Simulation summary

When Mg₂CrMoO₈ in Amm2, No. 38 (-1.5% uniaxial strain along [100]) is calculated with PET-OMat-S (machine-learned potential), the ΔE vs. the undeformed cell is 0.705 meV per atom and the uniaxial normal stress (compression negative) is -1.157 GPa. Experiment gives KCl (Fm-3m) a static permittivity of 4.64. When rock-salt KCl in Fm-3m is calculated with PBEsol, the εs is 5.2. Experimentally, K0.5Bi0.5TiO3 (alloy, P4mm) has an optical gap of 3.01 eV (ceramic, direct, (αhν)^2 plot, UV-visible Tauc plot). We ran r2SCAN on KBiTi2O6 in Fm-3m and found that its computed band gap is 1.95 eV. We ran r2SCAN on CoTi in Pm-3m (on the lattice of CoGa) and found that its magnetic moment is 0.44 μB/atom. When K2TaNbO6 in Fm-3m (-2.4% biaxial strain in the (001) plane) is calculated with PET-OMat-S (machine-learned potential), the mean atomic volume is 12.7 Å3/atom. When Al₂PAs in F4̄3m, No. 216 is calculated with PBE (remark: doubtful: it includes the strain energy of another functional's geometry), the configurational energy (P4̄m2 ordering taken as zero) is 1.775 meV per atom. We ran MACE-MPA-0 (machine-learned potential) on W2MoSi6 in C222 (+1.5% biaxial strain in the (001) plane, other dimensions held) (remark: without LO-TO splitting) and found that its highest phonon wavenumber at q = 0 (without LO–TO splitting) is 409 1/cm. When NbVN₂ in P6̄m2, No. 187 is calculated with r2SCAN, the density of electronic states g(E) within roughly 0.4 eV on either side of the Fermi level is 0.142 states/eV per atom and the configurational energy (Pmm2 ordering taken as zero) is 0.012 meV per atom. We ran PBE on WMoO₆ in Cmm2, No. 35 (+1.5% uniaxial strain along [010]) (remark: doubtful) and found that its mean distance to the closest neighbouring atom is 1.786 angstrom and its d_max from Mo to its first coordination shell is 1.788 angstrom. When Na₄MoWO₈ in F4̄3m, No. 216 (+1.2% uniaxial strain along [110]) is calculated with HSE06@PBE, the computed min. direct gap is 6.413 eV. Experimentally, BaZrO3 (cubic perovskite, Pm-3m) has a smallest direct gap of 5.3 eV (Γ-Γ). We ran LDA+U on BaZrO3 in I4/m and found that its computed min. direct gap is 3.534 eV. We ran PBEsol on EuCdZnP2 in P3m1 (-3% biaxial strain in the (11-20) plane) and found that its strain perpendicular to the (112̄0) plane is 2.301 %. We ran MACE-MPA-0 (machine-learned potential) on Sr₂BiNbTe₆ in P3̄m1, No. 164 and found that its formation energy from the elements is -0.65 eV atom⁻¹. We ran r2SCAN on Zr3SiO8 in P-43m (+2.4% uniaxial strain along [110]) (remark: doubtful) and found that its hole effective mass (harmonic mean over directions) is 2.882 m_0. When GeSnO₄ in Cmmm, No. 65 (-1.5% uniaxial strain along [010]) is calculated with LDA (remark: without LO-TO splitting), the highest phonon wavenumber at q = 0 (without LO–TO splitting) is 813 1/cm. When Cd₃PbS₃Se in P3m1, No. 156 is calculated with PBEsol, the hole effective mass (harmonic mean over directions) is 0.409 m_0.